1. Ru2 Si1 Ti1 (Fm-3m), -0.5% uniaxial strain along [110]: PBEsol N(E) within ~0.2 eV of EF 0.035 states/eV per atom, energy relative to the unstrained structure 0.409 meV/atom, σ_uniaxial (tensile > 0) -1.761 GPa
2. Ag1 Cu3 (Pmmn), on the lattice of AgAl3: r²SCAN N(E) within ~0.2 eV of EF 0.340 states/eV per atom